Computed values

SnSe with Na impurities at 10^18.1 cm⁻³, grown at 200 °C under conditions corresponding to 1 on a scale from anion-poor (0) to anion-rich (1) / HSE (33% exact exchange) defect energies in mass action (remark: an upper limit) / log₁₀ of the concentration of compensating charges in cm⁻³: 12
silicon containing 10^19.88 boron atoms per cm³, grown in a 10^−2.5 bar hydrogen atmosphere at 900 °C and then heat-treated at 400 °C / r2SCAN (remark: an upper limit) / log₁₀ of the concentration of compensating charges in cm⁻³: 12